First-principles data

Task: estimate the DFT (PBE) result for a free-standing 2D crystal of TiHfAs2Br2 (under an in-plane biaxial strain of +1%).
Answer: ΔE vs. the undeformed cell 1.270 meV atom⁻¹ and mean in-plane stress (σ_xx + σ_yy)/2 (negative in compression) 0.615 N/m

Task: estimate the DFT (PBEsol) result for wurtzite gallium(III) antimonide (biaxially strained by +2.4% in the (0001) plane).
Answer: ΔE vs. the undeformed cell 10.60 meV atom⁻¹ and mean in-plane stress σ_∥ (positive = tensile) 2.442 GPa

Q: What does DFT (PBE) give for TiHfSr2O6 in I4/m (+2% [110] uniaxial strain, lateral dimensions fixed)?
A: The ΔE vs. the undeformed cell is 4.138 meV atom⁻¹ and the stress along the uniaxial loading direction (positive for tension) is 5.286 GPa.

Q: What does MACE-MPA-0 (machine-learned potential) give for ordered Ta0.5Nb0.5Co2 in P-3m1 (biaxially strained by -2% in the (0001) plane)?
A: The ΔE vs. the undeformed cell is 11.00 meV atom⁻¹ and the mean in-plane stress σ_∥ (positive = tensile) is -7.171 GPa.

Q: What does DFT (PBEsol) give for ordered ZnS0.4Te0.6 in R3m (uniaxial strain ∥ [1-100]: -2.25%)?
A: The ΔE vs. the undeformed cell is 2.796 meV atom⁻¹ and the stress along the uniaxial loading direction (positive for tension) is -1.631 GPa.

Task: estimate the SevenNet-l3i5 (machine-learned potential) result for Sn2Ni3Mn3 in Amm2 (biaxially strained by -1.2% in the (001) plane).
Answer: ΔE vs. the undeformed cell 2.109 meV atom⁻¹ and mean in-plane stress σ_∥ (positive = tensile) -2.054 GPa

Task: estimate the GFN1-xTB (tight binding) result for Sn3Si in P-4m2 (-0.8% uniaxial strain along [110]).
Answer: ΔE vs. the undeformed cell 0.246 meV atom⁻¹ and stress along the uniaxial loading direction (positive for tension) -0.319 GPa

Q: What does DFT (r2SCAN) give for Ni2PdCoSi8 in Cm (+1.6% equibiaxial strain in (010), other strain components zero) (remark: doubtful)?
A: The ΔE vs. the undeformed cell is 7.687 meV atom⁻¹.

Q: What does MACE-MPA-0+D3(BJ) (machine-learned potential) give for WZ aluminium arsenide (biaxially strained by -1.5% in the (0001) plane)?
A: The ΔE vs. the undeformed cell is 5.404 meV atom⁻¹ and the mean in-plane stress σ_∥ (positive = tensile) is -2.543 GPa.

Task: estimate the DFT (PBE) result for Sb8Se3Te in P3m1 (-2.4% biaxial strain in the (0001) plane).
Answer: ΔE vs. the undeformed cell 7.236 meV atom⁻¹ and mean in-plane stress σ_∥ (positive = tensile) -1.682 GPa

Q: What does MACE-MPA-0 (machine-learned potential) give for TlCuSe2 in I-42d (biaxially strained by -0.75% in the (001) plane)?
A: The ΔE vs. the undeformed cell is 0.367 meV atom⁻¹ and the mean in-plane stress σ_∥ (positive = tensile) is -0.294 GPa.

Q: What does SevenNet-l3i5 (machine-learned potential) give for BiNd2O2 in I4/mmm (+2% equibiaxial strain in (001), other strain components zero)?
A: The ΔE vs. the undeformed cell is 10.12 meV atom⁻¹ and the mean in-plane stress σ_∥ (positive = tensile) is 3.412 GPa.

Q: What does DFT (PBEsol) give for AlGaInSb3 in Imm2 (biaxially strained by -1% in the (100) plane)?
A: The ΔE vs. the undeformed cell is 2.001 meV atom⁻¹ and the mean in-plane stress σ_∥ (positive = tensile) is -1.018 GPa.

Q: What does GFN1-xTB (tight binding) give for ordered Si0.5Ge0.5 in R-3m (biaxially strained by -0.5% in the (0001) plane)?
A: The ΔE vs. the undeformed cell is 0.622 meV atom⁻¹ and the mean in-plane stress σ_∥ (positive = tensile) is -0.811 GPa.

Task: estimate the MACE-MPA-0 (machine-learned potential) result for NbTaHfC3 in P3m1 (uniaxial strain ∥ [0001]: -2%).
Answer: ΔE vs. the undeformed cell 7.078 meV atom⁻¹ and stress along the uniaxial loading direction (positive for tension) -9.708 GPa

Task: estimate the DFT (PBEsol) result for niobia (Nb2O5) in Cmmm (uniaxial strain ∥ [100]: +1.6%).
Answer: ΔE vs. the undeformed cell 2.451 meV atom⁻¹ and stress along the uniaxial loading direction (positive for tension) 3.742 GPa

Q: What does DFT (PBEsol) give for Pd3Co11 in P3m1 (biaxially strained by +2.4% in the (0001) plane) (remark: doubtful)?
A: The ΔE vs. the undeformed cell is 17.55 meV atom⁻¹.

Q: What does DFT (PBEsol) give for GaCo2LiO4 in C2/m (biaxially strained by +1% in the (001) plane)?
A: The ΔE vs. the undeformed cell is 1.134 meV atom⁻¹ and the mean in-plane stress σ_∥ (positive = tensile) is 2.035 GPa.

Q: What does PET-OMat-S (machine-learned potential) give for Mo2WAl in P2/m (+1.6% equibiaxial strain in (100), other strain components zero)?
A: The ΔE vs. the undeformed cell is 12.06 meV atom⁻¹ and the mean in-plane stress σ_∥ (positive = tensile) is 7.449 GPa.

Task: estimate the CHGNet 0.3.0 (machine-learned potential) result for spinel cadmium selenochromite (uniaxial strain ∥ [111]: +2%).
Answer: ΔE vs. the undeformed cell 1.229 meV atom⁻¹ and stress along the uniaxial loading direction (positive for tension) 0.915 GPa

Q: What does DFT (PBEsol) give for LiNbO3-type lithium metatantalate (+2% [11-20] uniaxial strain, lateral dimensions fixed)?
A: The ΔE vs. the undeformed cell is 2.659 meV atom⁻¹ and the stress along the uniaxial loading direction (positive for tension) is 4.517 GPa.

Q: What does SevenNet-0 (machine-learned potential) give for fergusonite YNbO4 in C2/c (+0.75% uniaxial strain along [001])?
A: The ΔE vs. the undeformed cell is 0.367 meV atom⁻¹ and the stress along the uniaxial loading direction (positive for tension) is 1.211 GPa.

Task: estimate the PBE+D3(BJ) result for HfPtS4 in P2/m (-3.6% biaxial strain in the (100) plane, other dimensions held).
Answer: ΔE vs. the undeformed cell 28.52 meV atom⁻¹ and mean in-plane stress σ_∥ (positive = tensile) -6.753 GPa

Q: What does PET-OMat-S+D3(BJ) (machine-learned potential) give for SnHf2SiO8 in P-1 (biaxially strained by -1% in the (010) plane)?
A: The ΔE vs. the undeformed cell is 2.600 meV atom⁻¹ and the mean in-plane stress σ_∥ (positive = tensile) is -3.784 GPa.

Task: estimate the PET-OMat-S (machine-learned potential) result for WC-type tantalum mononitride (+3.6% [0001] uniaxial strain, lateral dimensions fixed).
Answer: ΔE vs. the undeformed cell 29.43 meV atom⁻¹ and stress along the uniaxial loading direction (positive for tension) 22.47 GPa

Q: What does DFT (r2SCAN) give for RhPt in R-3m (+1.6% biaxial strain in the (0001) plane) (remark: doubtful)?
A: The ΔE vs. the undeformed cell is 9.619 meV atom⁻¹.

Q: What does PET-MAD-S 1.6 (machine-learned potential) give for ZnNiZr2Ge2 in Immm (biaxially strained by -0.8% in the (010) plane)?
A: The ΔE vs. the undeformed cell is 1.734 meV atom⁻¹ and the mean in-plane stress σ_∥ (positive = tensile) is -2.037 GPa.

Task: estimate the DFT (LDA) result for WSTe in P-6m2 (uniaxial strain ∥ [11-20]: +1.2%) (remark: doubtful: it includes the strain energy of another functional's geometry).
Answer: ΔE vs. the undeformed cell 2.846 meV atom⁻¹

Q: What does MACE-MPA-0 (machine-learned potential) give for ZnAu4 in R-3m (biaxially strained by +1.2% in the (0001) plane)?
A: The ΔE vs. the undeformed cell is 1.643 meV atom⁻¹ and the mean in-plane stress σ_∥ (positive = tensile) is 1.214 GPa.

Task: estimate the DFT (LDA) result for a free-standing 2D crystal of Sb2SeTe2 (under an in-plane biaxial strain of +3.6%).
Answer: ΔE vs. the undeformed cell 20.13 meV atom⁻¹ and mean in-plane stress (σ_xx + σ_yy)/2 (negative in compression) 2.793 N/m

Task: estimate the PBE+D3(BJ) result for ordered GaTe0.5Se0.5 in P3m1 (+2.4% equibiaxial strain in (0001), other strain components zero).
Answer: ΔE vs. the undeformed cell 8.545 meV atom⁻¹ and mean in-plane stress σ_∥ (positive = tensile) 2.142 GPa

Task: estimate the DFT (LDA) result for In2PAs in P-4m2 (+2.25% uniaxial strain along [001]).
Answer: ΔE vs. the undeformed cell 2.338 meV atom⁻¹ and stress along the uniaxial loading direction (positive for tension) 1.250 GPa